Crystal & Symmetry & System & Method & Result \\
\hline
InGa5Te6 & - & 2D sheet, +1.2% equibiaxial in-plane strain & DFT (r2SCAN) & average nearest-neighbor distance ⟨dNN⟩ 2.591 Å; vertical distance between the top and bottom atoms 5.487 Å; shortest center-to-vertex distance in the In coordination polyhedron 2.591 Å; distance from In to its farthest first-shell neighbor 2.842 Å \\
orthorhombic MoNb4N5 & Immm & at the lattice parameters of ZrNb4N5 & DFT-PBEsol & average nearest-neighbor distance ⟨dNN⟩ 2.184 Å; average Mo-site bond length (6 nearest neighbors) 2.230 Å \\
GeSb2SeTe3 & - & 2D sheet, -1.2% equibiaxial in-plane strain & DFT-PBEsol & average nearest-neighbor distance ⟨dNN⟩ 2.902 Å; vertical distance between the top and bottom atoms 10.76 Å; shortest center-to-vertex distance in the Se coordination polyhedron 2.973 Å; distance from Se to its farthest first-shell neighbor 2.977 Å \\
Zn3SSeTe & P3m1 & +3% biaxial strain in the (11-20) plane, other dimensions held & DFT-PBE & average nearest-neighbor distance ⟨dNN⟩ 2.512 Å; shortest center-to-vertex distance in the Se coordination polyhedron 2.531 Å; distance from Se to its farthest first-shell neighbor 2.561 Å \\